Simulation summary

a mean-field microkinetic model on RPBE//rev-vdW-DF2 (worse than guessing on published processes) gives thermal ALD of RhAl on Al/Rh-terminated RhAl(110) using sequential pulses of Rh(acac)(CO)₂, Al(CH₃)₂Cl and H₂ (doses: 10 Pa for 2 s then 100 Pa for 10 s then 100 Pa for 10 s, with 5 s purges, acac: acetylacetonate) (remark: this model missed its lab check; the model has no sink for the precursor's carbon, so any that stays limits growth; saturation is unsure, as dense layers rebuild the surface; no growth of RhAl, with solid Al2O3 favoured; that may be false, as this functional puts deposition too far uphill) a net Al growth per cycle (200 °C) of 0.014 atoms/nm², a net Rh growth per cycle (200 °C) of 0.0093 atoms/nm², a net Al growth per cycle (300 °C) of 0.093 atoms/nm² and a net Rh growth per cycle (300 °C) of 0.073 atoms/nm².

a mean-field microkinetic model on RPBE//rev-vdW-DF2 (worse than guessing on published processes) gives thermal ALD of RuAl on Al/Ru-terminated RuAl(110) from RuCp2, then AlH(CH3)2 (doses: 10 Pa for 2 s then 100 Pa for 10 s, with 5 s purges) (remark: this model missed its lab check; the model has no sink for the precursor's carbon, so any that stays limits growth; no growth of RuAl, with solid C favoured; that may be false, as this functional puts deposition too far uphill) a net Al growth per cycle (400 °C) of 0.00 atoms/nm² and a net Ru growth per cycle (400 °C) of 0.00 atoms/nm².

a mean-field microkinetic model on r2SCAN+rVV10//rev-vdW-DF2 (worse than guessing on published processes) predicts that thermal ALD of CuAl on Al/Cu-terminated η2-CuAl(001) (axes b < c < a) from [Cu(Me-amd)]2, then AlI3, then H2 (doses: 10 Pa for 2 s then 100 Pa for 10 s then 100 Pa for 10 s, with 5 s purges, Me-amd: N,N'-dimethylacetamidinate) (remark: this model missed its lab check; growth from the precursor alone may be false; the precursor already loosens a ligand as it lands; the model has no sink for the precursor's carbon, so any that stays limits growth; no growth of CuAl, with solid AlN favoured; that may be false, as this functional puts deposition too far uphill) has a net Al growth per cycle (100 °C) of 0.00 atoms/nm² and a net Cu growth per cycle (100 °C) of 0.00 atoms/nm².

a mean-field microkinetic model on optB88-vdW//rev-vdW-DF2 (worse than guessing on published processes) predicts that thermal ALD of CoAl on Al/Co-terminated CoAl(110) from Co(EtCp)2, then Al(C2H5)3 (doses: 10 Pa for 2 s then 100 Pa for 10 s, with 5 s purges) (remark: this model missed its lab check; the model has no sink for the precursor's carbon, so any that stays limits growth; no growth of CoAl; that may be false, as this functional puts deposition too far uphill) has a net Al growth per cycle (200 °C) of 0.00 atoms/nm², a net Co growth per cycle (200 °C) of 0.00 atoms/nm², a net Al growth per cycle (300 °C) of 0.00 atoms/nm² and a net Co growth per cycle (300 °C) of 0.00 atoms/nm².

a mean-field microkinetic model on optB88-vdW//rev-vdW-DF2 (worse than guessing on published processes) gives thermal ALD of Ni2Al3 on Al-terminated Ni2Al3(10-11) from Ni(PF3)4, then AlH(CH3)2 (doses: 10 Pa for 2 s then 100 Pa for 10 s, with 5 s purges) (remark: this model missed its lab check; the cycles deposit an excess of the co-reactant's metal, with solid C favoured; the co-reactant alone keeps depositing its own metal; not yet steady) a net Al growth per cycle (200 °C) of 9500 atoms/nm², a net Ni growth per cycle (200 °C) of 0.00 atoms/nm², a net Al growth per cycle (300 °C) of 400 atoms/nm², a net Ni growth per cycle (300 °C) of 0.00 atoms/nm², a net Al growth per cycle (400 °C) of 760 atoms/nm² and a net Ni growth per cycle (400 °C) of 0.00 atoms/nm².

a mean-field microkinetic model on optB88-vdW//rev-vdW-DF2 (worse than guessing on published processes) predicts that thermal ALD of ZrAl3 on Al-terminated D023-ZrAl3(110) from Zr(CH3O)(MeCp)2(CH3), then Al(N(CH3)2)3, then H2 (doses: 10 Pa for 2 s then 100 Pa for 10 s then 100 Pa for 10 s, with 5 s purges) (remark: this model missed its lab check; the model has no sink for the precursor's carbon, so any that stays limits growth; saturation is unsure, as dense layers rebuild the surface; no growth of ZrAl3, with solid ZrC favoured; that may be false, as this functional puts deposition too far uphill) has a net Al growth per cycle (200 °C) of 0.00 atoms/nm² and a net Zr growth per cycle (200 °C) of 0.00 atoms/nm².

a mean-field microkinetic model on optB88-vdW//rev-vdW-DF2 (worse than guessing on published processes) gives thermal ALD of NiAl on Al-terminated NiAl(100) from Ni(tmeda)Cl2, then AlCl3, then H2 (doses: 10 Pa for 2 s then 100 Pa for 10 s then 100 Pa for 10 s, with 5 s purges, tmeda: tetramethylethylenediamine) (remark: this model missed its lab check; growth from the precursor alone may be false; the precursor already loosens a ligand as it lands; the model has no sink for the precursor's carbon, so any that stays limits growth; self-limited growth, off the film's composition, with solid C favoured) a net Al growth per cycle (400 °C) of 1.4 atoms/nm² and a net Ni growth per cycle (400 °C) of 4.0 atoms/nm².